Calculated properties

We ran PBE0 on monoclinic NaOH·H₂O (Cc) and found that its volume is 10.1 Å³/atom.